Relaxed structures from a DFT study of an N vacancy near the interface of Si3N4 on Si(111)

They can include metastable forms and reference structures, such as a clean host or a free molecule. Learned potentials proposed many of the starting structures, and made any amorphous part.

A periodic cell (H25N82Si172, charge -3), relaxed in r2SCAN:
279
Lattice="11.5491 0 0 0 13.3358 0 -0.9832 0.6514 26.3475" pbc="T T T"
Si 1.606 3.372 0.521
Si 7.404 6.506 0.471
Si 11.119 6.681 0.473
Si 3.58 6.883 0.642
Si 11.234 0.308 0.729
Si 5.268 3.585 0.719
Si 1.801 10.163 0.668
Si 5.686 10.209 0.744
Si 3.5 0.178 0.772
Si 9.324 10.235 0.943
Si 9.33 3.378 1.025
Si 7.502 0.182 1.149
Si 1.604 5.666 1.221
Si 11.32 8.992 1.269
Si 7.475 8.849 1.4
Si 3.691 9.082 1.479
Si 1.582 12.383 1.493
Si 3.48 2.369 1.592
Si 7.251 2.466 1.628
Si 5.434 5.74 1.56
Si 9.303 5.662 1.606
Si 5.474 12.407 1.569
Si 11.315 2.4 1.733
Si 9.445 12.419 1.81
Si 1.65 5.67 3.691
Si 11.317 9.002 3.723
Si 3.632 9.042 3.835
Si 7.442 8.97 3.803
Si 3.552 2.375 3.932
Si 5.505 5.733 3.916
Si 9.344 5.705 3.944
Si 1.627 12.381 3.871
Si 5.484 12.402 3.909
Si 7.377 2.408 3.964
Si 11.296 2.367 4.042
Si 9.421 12.382 4.092
Si 1.686 7.888 4.537
Si 3.56 4.606 4.639
Si 9.398 7.941 4.624
Si 7.423 11.231 4.605
Si 3.572 11.258 4.618
Si 1.667 1.239 4.748
Si 5.482 1.273 4.725
Si 7.416 4.611 4.725
Si 11.306 4.611 4.665
Si 5.525 7.941 4.684
Si 11.33 11.193 4.688
Si 9.326 1.29 4.759
Si 1.693 7.892 6.93
Si -0.256 4.591 7.028
Si 3.592 4.581 7.021
Si 5.519 7.94 7.036
Si 9.381 7.927 6.988
Si -0.236 11.252 7.033
Si 3.593 11.258 6.962
Si 7.418 11.26 6.983
Si 1.679 1.253 7.094
Si 5.514 1.271 7.068
Si 9.338 1.266 7.106
Si 7.446 4.603 7.067
Si 1.694 10.122 7.713
Si 9.353 10.151 7.726
Si 1.662 3.492 7.842
Si -0.23 6.81 7.751
Si 3.606 6.789 7.788
Si 7.445 6.829 7.792
Si 5.506 10.168 7.8
Si -0.258 13.492 7.837
Si 3.615 13.45 7.797
Si 5.537 3.493 7.853
Si 9.364 3.48 7.866
Si 7.41 13.468 7.868
Si 1.694 10.156 10.038
Si -0.224 6.798 10.098
Si 7.427 6.815 10.141
Si 9.345 10.145 10.055
Si 3.641 13.439 10.129
Si 1.661 3.499 10.217
Si 5.584 3.481 10.233
Si 9.358 3.455 10.241
Si 3.634 6.764 10.154
Si 5.505 10.169 10.166
Si -0.245 13.527 10.209
Si 7.408 13.46 10.262
Si -0.243 9.052 10.714
Si 3.625 2.334 10.817
Si 3.57 9.001 10.827
Si 9.37 5.716 10.86
Si 7.437 9.036 10.881
Si 9.383 12.34 10.875
Si 1.706 12.37 10.869
Si 1.694 5.735 10.995
Si -0.258 2.419 11.105
Si 5.56 5.692 11.072
Si 5.485 12.338 11.118
Si 7.463 2.326 11.158
Si -0.269 9.058 13.002
Si 3.622 2.326 13.112
Si 3.492 9.02 13.141
Si 9.371 5.795 13.177
Si 7.368 9.046 13.218
Si 9.397 12.32 13.194
Si 1.692 12.429 13.205
Si 1.787 5.797 13.385
Si -0.272 2.554 13.533
Si 5.6 5.693 13.499
Si 7.494 2.288 13.632
Si 5.413 12.295 13.562
Si 9.365 8.035 13.878
Si -0.181 11.234 13.877
Si 1.685 1.345 14.022
Si 5.395 8.005 14.049
Si 7.466 11.232 14.03
Si 3.647 4.461 14.059
Si 1.54 8.048 14.082
Si -0.238 5.028 14.196
Si 3.399 11.09 14.177
Si 9.563 1.05 14.267
Si 5.335 1.198 14.327
Si 7.639 4.653 14.31
H 7.673 11.042 15.501
N 9.681 8.215 15.598
N 0.164 11.208 15.62
N 1.976 1.452 15.732
N 3.535 3.888 15.674
N 5.144 8.341 15.73
H 7.088 2.227 15.775
N -0.538 5.88 15.812
N 1.039 8.415 15.808
N 2.997 10.408 15.796
N 9.902 13.593 15.836
N 8.061 4.873 16.014
H 9.347 9.1 15.969
N 4.795 1.241 16.058
Si 3.361 2.253 16.302
Si -0.423 7.619 16.323
Si 1.345 10.091 16.322
H 1.535 0.802 16.389
H 5.632 7.719 16.373
H -0.353 3.207 16.627
Si 9.69 5.054 16.606
Si -0.554 12.394 16.642
Si 4.296 9.527 16.659
N 7.131 2.336 16.787
N 10.219 3.421 16.794
Si 7.071 4.016 17.247
N 7.112 13.082 17.196
Si 8.821 13.389 17.171
Si 4.005 4.435 17.259
Si 5.973 1.187 17.354
N 5.299 10.719 17.354
H 3.459 12.59 17.412
N 5.606 4.715 17.487
H 8.141 7.896 17.514
H 1.965 5.481 17.653
N 9.697 11.931 17.659
N 0.653 13.078 17.717
H 3.272 7.761 17.765
N 3.28 2.894 17.879
Si 6.659 11.55 17.908
N 2.907 5.555 18.02
N 3.628 8.688 17.996
N 0.999 10.417 18.017
N 9.555 5.856 18.131
N 10.827 8.182 18.057
H 0.272 0.554 18.197
Si 9.604 2.771 18.244
N 3.231 12.249 18.342
N 9.404 1.089 18.404
Si 9.234 7.483 18.386
N 7.863 10.396 18.527
N 8.136 3.67 18.632
Si 1.598 11.959 18.665
H 10.152 5.458 18.85
Si 4.472 11.158 18.915
N 5.168 1.468 19.006
Si 0.114 9.35 19.046
H 0.162 3.547 19.085
Si 9.264 11.234 19.132
N 5.894 12.108 19.332
Si 3.786 2.578 19.442
N -0.628 2.983 19.364
H 7.362 1.102 19.507
N 6.009 8.304 19.524
Si 4.308 8.768 19.642
Si 3.079 5.627 19.729
Si 7.312 9.347 19.716
Si 8.716 0.697 19.917
H 1.774 1.488 19.933
N 8.414 7.829 19.968
N 10.376 10.183 20.016
Si 5.625 13.572 20.118
Si 7.758 4.238 20.168
N 3.704 7.153 20.155
N 4.052 4.181 20.26
N 6.572 5.477 20.298
N 1.241 9 20.349
N 8.633 12.361 20.303
N 1.575 11.968 20.405
N 2.475 1.976 20.485
N 1.507 6.113 20.55
Si 6.731 7.096 20.483
H 9.023 7.899 20.79
Si 10.371 3.209 20.942
N 9.245 4.542 20.947
Si 2.233 7.665 20.895
N 9.192 1.854 21.126
N 6.753 3.262 21.217
Si 5.481 4.444 21.219
N 4.439 12.994 21.247
N 7.215 10.014 21.266
Si 1.426 10.475 21.336
N 6.652 0.628 21.533
Si 2.873 12.445 21.579
Si 7.779 11.618 21.741
N 0.267 3.928 21.751
Si 10.257 10.149 21.796
Si 7.63 1.99 21.946
Si 0.595 5.58 21.872
Si 3.811 9.393 22.077
Si 2.118 1.911 22.195
N 6.553 7.389 22.182
N 2.877 10.827 22.193
Si 9.41 5.046 22.54
N 10.648 6.261 22.483
N 2.65 8.124 22.516
N 0.222 10.435 22.513
Si 6.63 9.013 22.595
N 9.178 11.244 22.61
Si 5.538 13.161 22.555
N 2.464 13.613 22.748
N 9.615 8.765 22.773
N 5.17 5.007 22.871
N 6.55 11.913 23.044
N 0.656 1.96 23.182
N 3.362 2.671 23.229
H 2.43 5.317 23.245
N 5.096 9.508 23.18
N 8.027 5.485 23.342
N 1.522 5.765 23.356
Si 6.444 6.129 23.4
Si 0.141 3.574 23.492
N 9.984 3.676 23.468
N 7.84 1.926 23.648
Si 10.43 7.497 23.653
Si 8.94 10.005 23.809
Si 1.87 7.433 23.87
N 4.999 0.594 23.992
Si 3.323 1.047 24.018
Si 4.403 3.847 23.999
N 7.333 9.595 24.115
Si 5.95 10.678 24.113
N 0.366 8.193 24.188
Si 0.229 9.943 24.181
Si 6.388 1.546 24.55
Si 9.144 2.691 24.598
Si 0.613 1.721 24.892
N 5.63 3.001 24.86
N 10.221 10.244 24.906
Si 8.325 5.692 25.024
H 3.823 7.857 24.997
H 2.128 11.093 25.017
N 9.645 6.875 25.131
N 0.658 3.475 25.188
H 6.301 3.678 25.219
N 6.705 6.453 25.165
N 2.89 7.537 25.241
N 10.366 1.468 25.342
H 3.354 5.539 25.338
N 1.198 10.792 25.278
H 10.206 11.173 25.309
H 4.996 12.301 25.283
N 2.186 0.979 25.372
N 3.86 4.662 25.396
N 5.055 11.29 25.409
N 8.515 4.029 25.622
H 7.686 13.337 25.601
N 7.087 0.777 25.858
H 8.148 11.286 25.855

A periodic cell (H25N82Si172, charge +1), relaxed in r2SCAN:
279
Lattice="11.5491 0 0 0 13.3358 0 -0.9832 0.6514 26.3475" pbc="T T T"
Si 1.619 3.361 0.492
Si 7.425 6.502 0.464
Si 11.139 6.678 0.456
Si 3.605 6.889 0.608
Si 11.234 0.292 0.717
Si 5.279 3.579 0.701
Si 1.813 10.16 0.652
Si 3.506 0.165 0.761
Si 5.693 10.203 0.752
Si 9.336 10.224 0.926
Si 9.347 3.372 1
Si 7.509 0.176 1.142
Si 1.628 5.662 1.189
Si 11.333 8.989 1.259
Si 7.485 8.845 1.397
Si 5.447 5.736 1.539
Si 3.696 9.076 1.472
Si 1.585 12.375 1.485
Si 3.49 2.361 1.569
Si 7.264 2.465 1.612
Si 9.324 5.655 1.59
Si 5.479 12.403 1.567
Si 11.327 2.39 1.713
Si 9.446 12.404 1.804
Si 1.664 5.673 3.673
Si 11.327 8.999 3.721
Si 3.638 9.037 3.829
Si 7.453 8.968 3.8
Si 3.558 2.37 3.915
Si 5.514 5.728 3.899
Si 9.353 5.699 3.932
Si 1.63 12.373 3.867
Si 5.489 12.401 3.906
Si 7.387 2.407 3.952
Si 11.306 2.362 4.024
Si 9.427 12.374 4.088
Si 1.691 7.889 4.54
Si 3.563 4.603 4.633
Si 9.4 7.935 4.627
Si 7.423 11.232 4.613
Si 3.573 11.255 4.622
Si 1.67 1.237 4.744
Si 5.485 1.278 4.72
Si 7.42 4.613 4.725
Si 11.313 4.609 4.655
Si 5.527 7.938 4.683
Si 11.329 11.189 4.703
Si 9.33 1.289 4.752
Si 1.69 7.893 6.935
Si -0.259 4.591 7.02
Si 3.585 4.586 7.021
Si 5.515 7.939 7.036
Si 9.375 7.924 6.992
Si 3.589 11.255 6.97
Si 7.409 11.258 6.989
Si 1.677 1.251 7.089
Si 5.51 1.276 7.067
Si 9.336 1.266 7.101
Si 7.441 4.607 7.072
Si -0.245 11.241 7.052
Si 1.688 10.121 7.739
Si 1.651 3.492 7.844
Si -0.239 6.809 7.759
Si 3.599 6.795 7.803
Si 7.433 6.834 7.812
Si 9.332 10.145 7.752
Si 5.496 10.164 7.818
Si -0.265 13.493 7.842
Si 3.609 13.452 7.803
Si 5.525 3.499 7.866
Si 9.356 3.482 7.869
Si 7.401 13.473 7.869
Si -0.239 6.799 10.105
Si 9.308 10.136 10.088
Si 1.685 10.15 10.068
Si 3.63 13.442 10.136
Si 1.644 3.501 10.218
Si 9.345 3.462 10.244
Si 3.619 6.77 10.173
Si 7.407 6.823 10.167
Si 5.489 10.168 10.188
Si -0.258 13.53 10.211
Si 5.56 3.491 10.252
Si 7.393 13.468 10.262
Si -0.269 9.053 10.726
Si 3.602 2.337 10.831
Si 9.351 5.723 10.872
Si 3.561 9 10.871
Si 9.364 12.345 10.868
Si 1.691 12.374 10.874
Si 1.675 5.736 11.004
Si 7.393 9.033 10.958
Si -0.276 2.425 11.111
Si 5.538 5.707 11.105
Si 5.47 12.344 11.126
Si 7.441 2.336 11.159
Si -0.31 9.055 13.012
Si 3.596 2.324 13.126
Si 9.352 5.8 13.187
Si 3.48 9.012 13.195
Si 9.373 12.337 13.18
Si 1.666 12.436 13.209
Si 7.306 9.041 13.323
Si 1.771 5.795 13.391
Si -0.287 2.566 13.54
Si 5.579 5.687 13.544
Si 7.468 2.302 13.63
Si 5.405 12.308 13.571
Si 9.326 8.033 13.904
Si -0.213 11.24 13.855
Si 1.662 1.343 14.044
Si 3.626 4.456 14.07
Si 1.511 8.046 14.078
Si 7.459 11.253 14.053
Si 9.533 1.075 14.244
Si -0.253 5.032 14.198
Si 5.331 7.968 14.197
Si 3.388 11.108 14.166
Si 5.321 1.206 14.329
Si 7.632 4.658 14.326
H 7.714 11.128 15.523
N 9.665 8.215 15.62
N 0.137 11.226 15.607
N 3.534 3.878 15.681
N 1.977 1.429 15.751
H 7.052 2.253 15.764
N -0.537 5.889 15.814
N 1.026 8.425 15.81
N 2.974 10.409 15.824
N 9.868 13.62 15.811
N 4.984 8.227 15.933
N 8.076 4.874 16.022
H 9.345 9.107 15.986
N 4.793 1.239 16.065
Si 3.356 2.249 16.307
Si -0.432 7.615 16.316
Si 1.294 10.102 16.285
H 1.417 0.92 16.437
H -0.313 3.238 16.647
Si 9.703 5.053 16.614
H 5.452 7.589 16.576
Si 4.338 9.646 16.6
Si -0.611 12.415 16.598
N 7.141 2.342 16.776
N 10.254 3.43 16.809
N 5.396 10.921 16.987
Si 8.816 13.442 17.165
Si 7.09 4.019 17.25
Si 4.018 4.422 17.258
H 3.184 12.974 17.273
N 7.127 13.129 17.254
Si 5.974 1.214 17.357
N 5.62 4.712 17.489
H 8.132 7.898 17.54
H 2.004 5.612 17.574
N 9.649 11.934 17.616
N 0.534 13.114 17.728
Si 6.729 11.558 17.843
N 3.298 2.877 17.886
N 2.913 5.527 18.009
N 10.827 8.194 18.048
N 1.042 10.41 18.007
N 9.564 5.855 18.142
N 3.101 12.415 18.117
H 0.051 0.51 18.25
Si 9.645 2.78 18.257
N 9.443 1.096 18.406
Si 9.248 7.479 18.379
Si 4.411 11.404 18.353
N 3.831 9.655 18.471
N 7.849 10.379 18.508
N 8.161 3.657 18.627
H 2.802 9.628 18.561
Si 1.52 12.027 18.622
H 10.132 5.45 18.879
N 5.17 1.433 19.009
Si 0.085 9.366 19.027
H 0.153 3.607 19.125
Si 9.254 11.247 19.102
N 5.738 12.008 19.217
Si 3.79 2.567 19.448
N -0.591 2.972 19.387
H 7.375 1.127 19.486
N 6.075 8.247 19.493
Si 3.058 5.607 19.696
Si 7.354 9.341 19.728
Si 8.719 0.701 19.899
H 1.654 1.797 19.885
Si 4.463 8.639 19.875
N 3.616 7.208 20.035
N 8.466 7.836 19.988
N 10.372 10.208 19.989
Si 5.609 13.51 20.094
N 4.066 4.201 20.243
Si 7.777 4.196 20.168
N 6.61 5.456 20.307
N 1.24 9.019 20.309
N 1.635 11.955 20.345
N 8.595 12.355 20.259
N 2.467 1.962 20.476
N 1.507 6.096 20.546
Si 6.844 7.06 20.5
H 9.087 7.915 20.803
N 9.261 4.522 20.942
Si 2.16 7.66 20.864
Si 10.383 3.185 20.966
N 9.2 1.831 21.123
N 6.743 3.217 21.199
Si 5.497 4.43 21.217
N 4.455 12.97 21.238
N 7.191 10.03 21.254
Si 1.43 10.488 21.309
N 6.691 0.534 21.492
Si 2.878 12.469 21.557
Si 7.772 11.652 21.742
N 0.305 3.908 21.767
Si 10.261 10.172 21.779
Si 7.632 1.948 21.929
Si 0.618 5.561 21.899
Si 3.832 9.436 22.128
Si 2.105 1.906 22.187
N 6.563 7.394 22.17
N 2.887 10.836 22.154
N 2.689 8.145 22.445
Si 9.42 5.035 22.531
N 10.667 6.245 22.481
N 0.233 10.465 22.482
Si 6.654 9.015 22.604
N 9.177 11.254 22.587
Si 5.545 13.142 22.556
N 9.634 8.775 22.747
N 2.477 13.609 22.732
N 5.179 5.005 22.86
N 6.552 11.901 23.061
N 0.636 1.904 23.168
N 3.353 2.668 23.222
H 2.485 5.353 23.224
N 5.116 9.502 23.2
N 8.04 5.491 23.324
N 1.581 5.809 23.338
N 9.973 3.634 23.428
Si 6.455 6.121 23.4
Si 0.124 3.513 23.484
N 7.828 1.898 23.628
Si 10.455 7.502 23.635
Si 1.913 7.462 23.839
Si 8.96 10.012 23.795
N 5.004 0.596 23.972
Si 3.326 1.046 24.008
Si 4.399 3.843 23.989
N 0.401 8.213 24.133
N 7.359 9.59 24.113
Si 5.976 10.675 24.139
Si 0.251 9.962 24.159
Si 6.385 1.543 24.546
Si 9.137 2.665 24.579
Si 0.61 1.681 24.882
N 5.628 2.999 24.851
N 10.244 10.254 24.882
Si 8.347 5.692 25.008
H 3.873 7.884 24.979
H 2.148 11.112 25.014
N 9.668 6.88 25.111
N 0.659 3.449 25.161
H 6.297 3.679 25.209
N 6.724 6.452 25.156
N 2.929 7.585 25.206
N 10.361 1.446 25.331
H 3.347 5.534 25.327
N 1.218 10.801 25.262
H 10.226 11.179 25.294
H 5.008 12.294 25.291
N 2.191 0.957 25.36
N 3.864 4.664 25.384
N 5.067 11.284 25.42
N 8.532 4.022 25.595
H 7.691 13.339 25.589
H 8.165 11.278 25.839
N 7.094 0.779 25.851

A periodic cell (H25N82Si172, charge +1), relaxed in r2SCAN:
279
Lattice="11.5491 0 0 0 13.3358 0 -0.9832 0.6514 26.3475" pbc="T T T"
Si 1.611 3.347 0.514
Si 7.401 6.49 0.463
Si 11.112 6.669 0.468
Si 11.228 0.283 0.706
Si 5.27 3.565 0.714
Si 3.567 6.855 0.747
Si 1.783 10.154 0.676
Si 5.658 10.181 0.735
Si 3.493 0.154 0.758
Si 9.298 10.215 0.926
Si 9.339 3.358 0.998
Si 7.496 0.157 1.134
Si 1.582 5.638 1.248
Si 11.299 8.985 1.254
Si 7.453 8.833 1.394
Si 3.666 9.074 1.506
Si 1.572 12.373 1.488
Si 3.483 2.346 1.578
Si 7.256 2.446 1.607
Si 9.298 5.642 1.595
Si 5.445 5.711 1.581
Si 5.465 12.385 1.55
Si 11.315 2.375 1.716
Si 9.434 12.396 1.796
Si 1.637 5.66 3.708
Si 11.31 8.993 3.712
Si 7.434 8.961 3.796
Si 3.55 2.363 3.921
Si 7.379 2.398 3.946
Si 5.509 5.716 3.929
Si 9.336 5.692 3.935
Si 3.623 9.043 3.854
Si 1.622 12.378 3.864
Si 5.479 12.394 3.891
Si 11.294 2.356 4.027
Si 9.419 12.372 4.077
Si 1.673 7.888 4.545
Si 3.55 4.593 4.642
Si 9.386 7.931 4.619
Si 7.414 11.23 4.598
Si 3.562 11.265 4.626
Si 1.66 1.236 4.749
Si 5.478 1.267 4.715
Si 7.414 4.598 4.735
Si 11.289 4.6 4.672
Si 5.514 7.935 4.689
Si 11.322 11.189 4.681
Si 9.32 1.282 4.751
Si 1.68 7.901 6.935
Si 3.577 4.584 7.023
Si 11.277 4.592 7.032
Si 5.508 7.944 7.037
Si 9.37 7.928 6.982
Si -0.245 11.256 7.021
Si 3.582 11.273 6.969
Si 7.405 11.264 6.973
Si 1.669 1.258 7.094
Si 5.505 1.272 7.061
Si 9.328 1.269 7.099
Si 7.437 4.601 7.073
Si 1.678 10.137 7.718
Si 9.341 10.16 7.713
Si 1.643 3.497 7.85
Si -0.247 6.815 7.758
Si 3.591 6.796 7.792
Si 7.429 6.833 7.793
Si 5.49 10.178 7.8
Si -0.274 13.498 7.84
Si 3.601 13.466 7.815
Si 5.519 3.494 7.857
Si 9.348 3.481 7.876
Si 7.397 13.474 7.868
Si 1.678 10.18 10.04
Si 9.337 10.166 10.037
Si -0.238 6.813 10.102
Si 7.413 6.829 10.139
Si 3.624 13.467 10.15
Si 1.639 3.514 10.222
Si 5.561 3.493 10.237
Si 9.34 3.471 10.246
Si 3.618 6.778 10.156
Si 5.488 10.188 10.162
Si -0.267 13.543 10.209
Si 7.392 13.474 10.261
Si -0.261 9.071 10.71
Si 3.599 2.366 10.849
Si 3.548 9.02 10.812
Si 9.351 5.735 10.861
Si 7.428 9.061 10.854
Si 1.682 12.398 10.879
Si 9.363 12.355 10.878
Si 1.677 5.75 11.001
Si -0.282 2.437 11.111
Si 5.543 5.706 11.071
Si 5.466 12.359 11.123
Si 7.44 2.341 11.158
Si -0.285 9.08 12.996
Si 3.594 2.379 13.15
Si 3.469 9.044 13.118
Si 9.356 5.819 13.175
Si 7.371 9.083 13.179
Si 9.377 12.338 13.199
Si 1.659 12.474 13.216
Si 1.772 5.814 13.389
Si -0.295 2.586 13.538
Si 5.599 5.71 13.496
Si 7.472 2.308 13.63
Si 5.392 12.327 13.567
Si 9.348 8.059 13.869
Si -0.2 11.252 13.877
Si 5.405 8.034 13.962
Si 7.442 11.254 14.03
Si 1.66 1.391 14.053
Si 3.638 4.518 14.104
Si 1.525 8.065 14.065
Si 3.37 11.126 14.138
Si -0.255 5.047 14.189
Si 9.548 1.074 14.258
Si 5.31 1.235 14.326
Si 7.639 4.664 14.31
H 7.648 11.037 15.5
N 9.664 8.238 15.589
N 5.209 8.415 15.64
N 0.151 11.212 15.621
N 3.526 3.987 15.749
N 1.945 1.536 15.768
H 7.118 2.222 15.768
N -0.548 5.896 15.805
N 1.033 8.418 15.801
N 2.974 10.428 15.763
N 9.899 13.615 15.823
N 8.084 4.855 16.012
H 9.342 9.127 15.961
N 4.77 1.294 16.064
Si 3.344 2.32 16.32
Si -0.441 7.63 16.299
H 5.82 7.907 16.276
Si 1.325 10.091 16.312
H 1.502 0.891 16.429
Si 4.304 9.564 16.527
H -0.316 3.203 16.616
Si 9.711 5.044 16.61
Si -0.569 12.408 16.625
N 7.151 2.324 16.782
N 10.264 3.422 16.819
N 7.108 13.09 17.169
Si 8.817 13.41 17.152
Si 5.977 1.19 17.327
Si 7.123 3.999 17.251
Si 4.083 4.449 17.327
N 5.296 10.747 17.28
H 3.395 12.609 17.394
H 8.133 7.883 17.5
N 5.67 4.706 17.552
H 3.512 7.659 17.6
N 9.678 11.938 17.634
N 0.632 13.078 17.721
H 2.256 6.038 17.841
N 3.658 8.628 17.846
N 3.297 2.941 17.923
Si 6.687 11.545 17.853
N 10.809 8.18 18.042
N 1.004 10.394 18.027
N 9.55 5.84 18.134
H 0.221 0.528 18.222
Si 9.652 2.759 18.259
N 3.058 5.601 18.284
N 3.198 12.247 18.325
N 9.418 1.082 18.4
Si 9.229 7.465 18.362
N 7.859 10.381 18.487
N 8.176 3.646 18.635
Si 1.56 11.951 18.662
Si 4.495 11.233 18.801
H 10.057 5.413 18.901
N 5.175 1.43 18.995
Si 0.051 9.357 19.038
H 0.191 3.516 19.099
Si 9.243 11.246 19.106
Si 4.448 8.963 19.318
N 5.9 12.091 19.288
Si 3.801 2.464 19.443
N -0.59 2.95 19.398
N 6.043 8.253 19.405
H 7.367 1.11 19.505
Si 7.338 9.317 19.674
Si 8.728 0.692 19.906
H 1.718 1.507 19.926
Si 2.949 5.241 19.902
N 8.419 7.809 19.958
N 10.331 10.2 20.004
Si 5.662 13.547 20.11
Si 7.785 4.213 20.162
N 6.568 5.443 20.305
N 8.596 12.356 20.27
N 4.074 4.055 20.37
Si 6.752 7.072 20.449
N 1.084 8.995 20.396
N 1.565 11.969 20.401
N 2.456 1.945 20.472
N 1.79 6.175 20.743
N 3.774 8.382 20.749
H 9.032 7.877 20.778
N 9.274 4.548 20.932
Si 10.395 3.204 20.972
Si 2.184 7.852 21.024
N 9.215 1.836 21.126
N 6.794 3.224 21.221
N 7.167 9.994 21.217
N 4.445 12.978 21.214
Si 5.547 4.394 21.275
Si 1.357 10.501 21.337
N 6.671 0.583 21.535
Si 2.883 12.426 21.56
N 0.337 3.983 21.745
Si 7.732 11.612 21.705
Si 10.221 10.163 21.791
Si 7.663 1.947 21.951
Si 0.642 5.617 21.996
N 6.551 7.373 22.142
N 2.882 10.771 22.112
Si 2.126 1.875 22.195
Si 3.68 9.289 22.292
Si 9.43 5.065 22.521
N 10.665 6.308 22.468
N 0.182 10.47 22.536
Si 5.523 13.14 22.549
Si 6.626 8.992 22.565
N 9.125 11.251 22.582
N 2.444 8.161 22.711
N 2.48 13.579 22.743
N 9.583 8.784 22.777
N 5.182 4.995 22.875
N 6.493 11.86 23.015
N 0.657 1.951 23.152
N 3.365 2.651 23.225
N 5.077 9.445 23.167
N 8.043 5.491 23.321
N 10.006 3.661 23.413
Si 6.457 6.129 23.391
Si 0.165 3.568 23.493
N 1.435 5.769 23.531
N 7.854 1.902 23.645
H 2.319 5.272 23.601
Si 10.375 7.521 23.675
Si 8.9 10.033 23.803
Si 3.331 1.025 24.02
Si 4.407 3.828 24.002
N 5.005 13.916 23.982
Si 1.738 7.438 24.061
N 7.303 9.575 24.091
Si 5.916 10.643 24.104
Si 0.171 9.986 24.211
N 0.256 8.233 24.311
Si 6.398 1.527 24.545
Si 9.163 2.676 24.57
Si 0.61 1.691 24.872
N 5.636 2.981 24.852
N 10.163 10.321 24.908
Si 8.317 5.669 25.014
H 2.076 11.174 25.013
N 9.617 6.854 25.134
H 3.741 7.891 25.069
N 0.666 3.444 25.179
H 6.298 3.66 25.22
N 6.698 6.433 25.152
N 10.372 1.448 25.317
H 3.439 5.582 25.346
N 2.841 7.513 25.349
N 1.174 10.809 25.288
H 10.14 11.268 25.269
H 4.959 12.259 25.266
N 2.181 0.951 25.356
N 3.868 4.661 25.391
N 5 11.246 25.386
N 8.535 4.009 25.592
H 7.697 13.317 25.592
N 7.088 0.749 25.848
H 8.089 11.272 25.846
